[GGA-PBEsol] ordered Zr1.5Ti1.5Au (space group Pmm2), neutral vacant Zr site (site 2 of 2), relative to the pure elements, supercell of 32 atoms: ΔEf = 1.93 eV
[r²SCAN] Pd9Cu2Zn (space group P4/mmm), neutral H interstitial, relative to the pure elements, supercell of 48 atoms: ΔEf = -0.01 eV